Calculated properties

r2SCAN+rVV10 gives the hexagonal CuAlO<sub>2</sub>(10-10)/tetragonal Ba<sub>2</sub>CaWO<sub>6</sub>(001) interface a separation work of 1.18 J/m2, a closest atomic contact across the interface of 1.95 Å and an interfacial dipole energy of 1.60 eV.

r2SCAN+rVV10 gives a (001) slab of Cu<sub>3</sub>GeTe<sub>4</sub> in I-42m, #121 an electron work function of 5.1 eV.

r2SCAN+rVV10 predicts that the cubic SrSe(100)/rhombohedral Bi<sub>2</sub>Te<sub>3</sub>(0001) interface has a separation work of 0.305 J/m2, a closest atomic contact across the interface of 3.54 Å and an interfacial dipole energy of -0.277 eV.

r2SCAN+rVV10 with HSE06 band edges gives cubic Ir(111)/cubic K<sub>2</sub>Pt(111) (remark: this method failed a lab check: a barrier's change between two metals on one substrate) a φ<sub>Bn</sub> of 0.247 eV and a φ<sub>Bp</sub> of 1.58 eV.